Within PET-OMat-S (machine-learned potential), Ag1 As1 Sn1 in C2 is found to have a lowest optical phonon at the zone centre (negative if imaginary) of 29.74 cm⁻¹.

CuScTe2 in P-4m2 was studied in r2SCAN+D3(BJ), where its hole mass (harmonic mean over directions) equals 0.616 m_e, its shear modulus (Hill average) equals 12.89 GPa, its Young's modulus (Hill average) equals 32.11 GPa and its Poisson's ratio (Hill average) equals 0.246.

Within r²SCAN, scandium oxyfluoride in R-3m is found to have a shear modulus (Hill average) of 69.26 GPa, a Young's modulus (Hill average) of 182.4 GPa, an elastic constant C11 of 275.5 GPa, an elastic constant C12 of 118.1 GPa and an elastic constant C13 of 131.2 GPa.

Co1 Y1 in Cmcm was studied in r²SCAN, where its volume equals 20 Å³ per atom.

Within GGA-PBEsol, Fe2 Ni1 W1 in P4/mmm (-0.8% biaxial strain in the (001) plane) is found to have a strain normal to the (001) plane of 0.987 %.

Within WC, B1 Ba1 Pt3 in P4mm is found to have a density of states within about 0.2 eV of the Fermi level of 0.448 states/eV per atom.

Al1 Cu1 Ir1 Nb1 in P42/mmc was studied in GGA-PBEsol, where its density of states within about 0.2 eV of the Fermi level equals 0.548 states/eV per atom.

Co3 Ir1 in Pm-3m (on the lattice of IrPd3) was studied in r²SCAN, where its theoretical band gap equals 0.0 eV.